| compound | symmetry | system | functional | remark | result |
|---|---|---|---|---|---|
| cubic AuCdMg2 | Fm-3m | (110)-oriented surface, 4.7 Å slab | PBE+D3(BJ) | - | density of electronic states g(E) within roughly 0.2 eV on either side of the Fermi level 0.344 states/eV per atom |
| Ni | - | (001) film, about 9 Å thick, with Pd for the outermost Ni | DFT (PBEsol) | - | density of electronic states g(E) within roughly 0.2 eV on either side of the Fermi level 1.512 states/eV per atom; spin polarization near the Fermi level -64.16 %; maximum spin magnetic moment on a single atom 0.796 μB |
| beta-LiPb | Pm-3m | (110)-oriented surface, 12.4 Å slab | revPBE | - | density of electronic states g(E) within roughly 0.2 eV on either side of the Fermi level 0.339 states/eV per atom |
| L12 MnNi3 | Pm-3m | (111) surface, 6.2 Å film | RPBE | - | density of electronic states g(E) within roughly 0.2 eV on either side of the Fermi level 1.182 states/eV per atom; spin polarization near the Fermi level -44.23 %; maximum spin magnetic moment on a single atom 3.596 μB |
| orthorhombic O4TaV | Cmmm | (100)-oriented surface, 6.6 Å slab | DFT-LDA | - | density of electronic states g(E) within roughly 0.2 eV on either side of the Fermi level 0.334 states/eV per atom; spin polarization near the Fermi level 35.49 %; maximum spin magnetic moment on a single atom 1.463 μB |
| cubic EuTe | Fm-3m | - | revPBE | doubtful | density of electronic states g(E) within roughly 0.2 eV on either side of the Fermi level 0.035 states/eV per atom; spin polarization near the Fermi level 98.50 % |
| hexagonal In | P63/mmc | (10-10)-oriented surface, 8.7 Å slab | PBE+D3 | - | density of electronic states g(E) within roughly 0.2 eV on either side of the Fermi level 0.485 states/eV per atom |
| NbMoS4 | C2/m | sheet, 1 layer | DFT-LDA | - | density of electronic states g(E) within roughly 0.2 eV on either side of the Fermi level 0.502 states/eV per atom |
| tetragonal Si2W | I4/mmm | (001)-oriented surface, 3.9 Å slab | r2SCAN+SOC | - | density of electronic states g(E) within roughly 0.2 eV on either side of the Fermi level 0.904 states/eV per atom |
| monoclinic HfTe4V | P2/m | 2D sheet, 2-layer | r2SCAN meta-GGA | - | density of electronic states g(E) within roughly 0.2 eV on either side of the Fermi level 0.349 states/eV per atom; spin polarization near the Fermi level 44.23 %; maximum spin magnetic moment on a single atom 1.763 μB |
| FeB-type SiTi | Pnma | (010)-oriented surface, 7.3 Å slab | DFT-LDA | - | density of electronic states g(E) within roughly 0.2 eV on either side of the Fermi level 0.712 states/eV per atom |
| CaSb2 | P21/m | (010) surface, 4.3 Å film | DFT (PBE) | - | density of electronic states g(E) within roughly 0.2 eV on either side of the Fermi level 0.931 states/eV per atom |
| hexagonal NiTe | - | (10-10)-oriented surface, 13.8 Å slab | DFT (PBE) | - | density of electronic states g(E) within roughly 0.2 eV on either side of the Fermi level 0.651 states/eV per atom |
| rhombohedral BaPb3 | R-3m | (0001)-oriented surface, 14.3 Å slab | DFT (PBE) | - | density of electronic states g(E) within roughly 0.2 eV on either side of the Fermi level 0.435 states/eV per atom |
| GdPt3 | - | thin (111)-oriented layer, around 9 angstroms thick, outermost gadolinium swapped out for zirconium | DFT (PBEsol) | - | density of electronic states g(E) within roughly 0.2 eV on either side of the Fermi level 0.928 states/eV per atom; spin polarization near the Fermi level -1.63 %; maximum spin magnetic moment on a single atom 6.899 μB |
| fcc Ir | Fm-3m | (001) surface, 7.7 Å film | DFT (PBE) | - | density of electronic states g(E) within roughly 0.2 eV on either side of the Fermi level 1.538 states/eV per atom |
| WMoTe4 | Pmn21 | sheet, 1 layer | rev-vdW-DF2 | - | density of electronic states g(E) within roughly 0.2 eV on either side of the Fermi level 0.187 states/eV per atom |
| VS2 | P-3m1 | sheet, 2 layers | LDA (VWN) | - | density of electronic states g(E) within roughly 0.2 eV on either side of the Fermi level 0.691 states/eV per atom |
| orthorhombic Al6CuNi5 | Cmmm | (010)-oriented surface, 18.3 Å slab | DFT (PBEsol) | - | density of electronic states g(E) within roughly 0.2 eV on either side of the Fermi level 0.418 states/eV per atom |
| Mo3Ni | Pm-3m | (111) surface, 6.6 Å film | DFT (PBE) | - | density of electronic states g(E) within roughly 0.2 eV on either side of the Fermi level 1.307 states/eV per atom |
| Mg5Pb | P-62m | (10-10) surface, 14.5 Å film | DFT-LDA | doubtful | density of electronic states g(E) within roughly 0.2 eV on either side of the Fermi level 0.459 states/eV per atom |
| rhombohedral Al5Ni2 | R-3m | (11-20)-oriented surface, 4.3 Å slab | DFT (PBE) | doubtful: the k-mesh, or the interpolation on it, may be too coarse | density of electronic states g(E) within roughly 0.2 eV on either side of the Fermi level 0.584 states/eV per atom |
| Sn3Bi2 | P-3m1 | (0001) surface, 21.0 Å film | DFT (PBEsol) | doubtful: the k-mesh, or the interpolation on it, may be too coarse | density of electronic states g(E) within roughly 0.2 eV on either side of the Fermi level 0.491 states/eV per atom |
| orthorhombic HfO4V | Cmmm | (100)-oriented surface, 13.1 Å slab | DFT-LDA | - | density of electronic states g(E) within roughly 0.2 eV on either side of the Fermi level 0.236 states/eV per atom; spin polarization near the Fermi level 99.95 %; maximum spin magnetic moment on a single atom 1.036 μB |
| hcp Ag | P63/mmc | (0001) surface, 4.7 Å film | DFT (PBE) | - | density of electronic states g(E) within roughly 0.2 eV on either side of the Fermi level 0.297 states/eV per atom |
| monoclinic Ag2CuSn | P21/m | - | r2SCAN meta-GGA | - | density of electronic states g(E) within roughly 0.2 eV on either side of the Fermi level 0.243 states/eV per atom |
| trigonal Te2Zr | P-3m1 | 2D sheet, 3-layer | WC | - | density of electronic states g(E) within roughly 0.2 eV on either side of the Fermi level 0.329 states/eV per atom |
| rhombohedral BiInMnTe4 | R3m | 2D sheet, 2-layer | DFT-LDA | - | density of electronic states g(E) within roughly 0.2 eV on either side of the Fermi level 0.348 states/eV per atom; spin polarization near the Fermi level 24.94 %; maximum spin magnetic moment on a single atom 4.503 μB |
| NbMo2CN2 | P3m1 | (11-20) surface, 4.4 Å film | r2SCAN meta-GGA | - | density of electronic states g(E) within roughly 0.2 eV on either side of the Fermi level 0.596 states/eV per atom |
| monoclinic FeNi | C2/m | (100)-oriented surface, 12.3 Å slab | DFT (PBE) | - | density of electronic states g(E) within roughly 0.2 eV on either side of the Fermi level 1.039 states/eV per atom; spin polarization near the Fermi level -67.71 %; maximum spin magnetic moment on a single atom 2.832 μB |
| NiMn | R-3m | - | DFT (PBEsol) | doubtful | density of electronic states g(E) within roughly 0.2 eV on either side of the Fermi level 1.649 states/eV per atom; Fermi-surface average of v_F 2.811 10⁵ m/s |
| B1 CSi | - | (001)-oriented surface, 12.2 Å slab | PBE+D3 | - | density of electronic states g(E) within roughly 0.2 eV on either side of the Fermi level 0.241 states/eV per atom |